Simulation summary

With r²SCAN on r²SCAN+rVV10 geometries, we obtain for the adsorbed product of the step O-SiH2(NEt2)* + H → O-SiH(NEt2)* + H2 (earlier: SiH2(NEt2)2 binds at O-H and loses NEt2 as HNEt2) on α-cristobalite SiO2(101) with 4.9 single silanols per nm² (coverage 0.61 per nm²) (remark: the product may have lower forms) an adsorption-induced vacuum level shift ΔE_vac (relative to the surface without adsorbate) of -0.49 eV. With r²SCAN on r²SCAN+rVV10 geometries, we obtain for intact adsorbed Hf(OMe)4 on Si(100)-(2×1), with one OH and one H on each dimer, and every OH on the same side of the row (coverage 0.85 per nm²) an adsorption-induced vacuum level shift ΔE_vac (relative to the surface without adsorbate) of -0.40 eV. With r²SCAN on r²SCAN+rVV10 geometries, we obtain for reacted MoF6 (split into F5Mo (on Hf and O) and F (on Hf)) on bare (-111) surface of monoclinic HfO2 (coverage 0.76 per nm²) (remark: other products may be lower) an adsorption-induced vacuum level shift ΔE_vac (relative to the surface without adsorbate) of 0.66 eV. Calculations on intact adsorbed benzotriazole on am-Al2O3 with a surface OH concentration of 7.2 per nm² (coverage 0.90 per nm²) with r²SCAN on r²SCAN+rVV10 geometries (remark: one small patch, and a learned potential made the glass; the surface is metastable, as it has a lower form) yield an adsorption-induced vacuum level shift ΔE_vac (relative to the surface without adsorbate) of -0.86 eV. Calculations on the adsorbed product of the step N-H* + Mo(NtBu)2(NMe2)2 → N-Mo(NtBu)2(NMe2)* + HNMe2 on Si3N4(0001) (β phase, NH2: 6.0 nm⁻², NH: 6.0 nm⁻²) (coverage 0.67 per nm²) with r²SCAN on r²SCAN+rVV10 geometries (remark: the product may have lower forms) yield an adsorption-induced vacuum level shift ΔE_vac (relative to the surface without adsorbate) of -0.04 eV.